DFT results

The (010) surface of BaCF (C2/m) (6.5 Å film) was studied in GGA-PBEsol, where its electron affinity equals 0.95 eV.
Within HSE, Ag1 Ba1 In1 P2(110) (No. 12) (8.1-Å-thick slab) is found to have an electron affinity of 2.27 eV.
Within r2SCAN+rVV10, a two-dimensional structure of Bi2 S4 Sb4 Te5 (No. 8) (2-layer slab) is found to have an electron affinity of 4.63 eV.
A (100) film of AgAlO2 (about 11 Å thick, with Na for the outermost Ag) was studied in HSE12+SOC, where its electron affinity equals 3.48 eV.